DFT-r2SCAN run on F6KLiNp (P-31c) finished: net magnetic moment μ = 0.33 μB/atom
DFT-r2SCAN run on Mn6PtRh5 (Immm) finished: net magnetic moment μ = 0.00 μB/atom
DFT-r2SCAN run on CoFe2Pd5 (Pbam) finished: net magnetic moment μ = 1.29 μB/atom
r2SCAN+U run on CoMgNiO4 (Imma) finished: net magnetic moment μ = 0.14 μB/atom
DFT-r2SCAN run on La2ScMg3 (P4/mmm) finished: net magnetic moment μ = 0.00 μB/atom
DFT-r2SCAN run on FeMoTi2 (P4/mmm) finished: net magnetic moment μ = 0.00 μB/atom
DFT-r2SCAN run on AgMg2O6Pu (R3) finished: net magnetic moment μ = 0.00 μB/atom
DFT-r2SCAN run on Al2Co2FeHf2Ir (P-4m2) finished: net magnetic moment μ = 0.00 μB/atom
DFT-r2SCAN run on Fe2Pd3Pt3 (Pmmm) finished: net magnetic moment μ = 1.17 μB/atom
r2SCAN+U run on Ca2HfO6V (C2/m) finished: net magnetic moment μ = 0.00 μB/atom
r2SCAN+rVV10 run on Tl2AmP2S7 (C2/m) finished: net magnetic moment μ = 0.00 μB/atom
DFT-r2SCAN run on Ti2TaZn3 (P4/mmm) finished: net magnetic moment μ = 0.00 μB/atom
r2SCAN+U run on Cd2FeO6Pu (R-3) finished: net magnetic moment μ = 0.80 μB/atom
DFT-r2SCAN run on ordered Ba2.5Sr0.5Pd2 (C2/m) finished: net magnetic moment μ = 0.06 μB/atom
DFT-r2SCAN run on CoMgSc3 (P2_1/m) finished: net magnetic moment μ = 0.25 μB/atom
r2SCAN+rVV10 run on HfNa2Se6U2 (C2/m) finished: net magnetic moment μ = 0.55 μB/atom
DFT-r2SCAN run on As2CoGd2O2Zn (P-4m2) finished: net magnetic moment μ = 0.00 μB/atom
DFT-r2SCAN run on Ir3Si5U2 (Ibam) finished: net magnetic moment μ = 0.00 μB/atom
DFT-r2SCAN run on Li2Na3O6U (C2/m) finished: net magnetic moment μ = 0.08 μB/atom
DFT-r2SCAN run on Cu2Hf2Ti3 (R3m) finished: net magnetic moment μ = 0.00 μB/atom
DFT-r2SCAN run on B2CrTa (Amm2) finished: net magnetic moment μ = 0.00 μB/atom
DFT-r2SCAN run on CuFO3Ta (P-1) finished: net magnetic moment μ = 0.00 μB/atom
r2SCAN+rVV10 run on Al2Cl8In (C2/m) finished: net magnetic moment μ = 0.00 μB/atom
r2SCAN+U+rVV10 run on Br6CuPd2 (C2/c) finished: net magnetic moment μ = 0.00 μB/atom